* MgNaP (P6_3mc), +1.5% equibiaxial strain in (0001): DFT-LDA εzz (z normal to the (0001) plane) -0.517 %
* Sn2Au3Co3 (P-6m2), +1.5% equibiaxial strain in (0001): DFT (PBEsol) εzz (z normal to the (0001) plane) -1.628 %